Computed values

compound  case  method  remark  result
gas-phase dissociative electron attachment e⁻ + GeCl3(NMe2) → GeCl2(NMe2)⁻ + Cl  -  CCSD(T)//ωB97X-D3(BJ)  not checked against measurements  thermodynamic threshold (T = 0 K) 0.77 eV
amorphous Zn2SiO4  reaction Si-O + CH3OH → Si-OCH3 + H-O of one molecule with one Si-O bond, at one 1.65 Å bond picked as typical, with the attacked Si bonded to 4 O, and the leaving O to 1 Si and 2 Zn at angles of 90° and 161° to the bond, at the transition state  r²SCAN+rVV10  a learned potential made the glass; other bonds change too; the attacked bond doesn't fully break  partial charge of the attacked silicon from Bader analysis 3.20 e; leaving O Bader charge -1.48 e; Bader charge on the O atom of the molecule -1.26 e; transferred-H Bader charge 0.65 e
a single Mo adatom on Al(111) under 3% of biaxial compression  -  transition-state theory on PBEsol  not checked against measurements; the adatom is metastable, as it's lower once it enters or rearranges the surface; functionals disagree on its spin; the prefactor is assumed, and may be tenfold off  exchange rate per path with a surface atom at 25 °C 0.0027 s⁻¹; exchange rate per path with a surface atom at 100 °C 4.1 s⁻¹; exchange rate per path with a surface atom at 250 °C 19000 s⁻¹; exchange rate per path with a surface atom at 400 °C 2.2e+06 s⁻¹
GaAs:Ca (F-43m, N_Ca = 3.4×10²⁰ cm⁻³, 1.56% of Ga sites)  neutral dopants in a periodic supercell, undoped r2SCAN lattice parameters, without SOC  r2SCAN  not checked against measurements  ε$_v$ − ε$_F$ for the undoped host with a jellium background at matched hole concentration 0.143 eV